Calculated properties

formula & symmetry & method & result & measured \\
\hline
Ag2AlGaS2Te2 & C2 & PBEsol & highest Γ-point phonon frequency of the simulation cell 406.4 1/cm; E_mix (ref. AgGaSTe and AgAlSTe, both I212121) 0.612 meV atom⁻¹ & - \\
intermetallic RhNi3Al4 & P4/mmm, no. 123 & HSE06 & theoretical band gap 0.00 eV & - \\
cadmium oxide (CdO) & P63/mmc, no. 194 & HSE12 & theoretical minimum direct band gap 1.781 eV & CdO (Fm-3m): smallest direct gap = 2.3 eV (approximate) \\
PdNi5 & P-3m1 & r2SCAN+rVV10 & magnetic moment per atom 0.68 μB/atom & - \\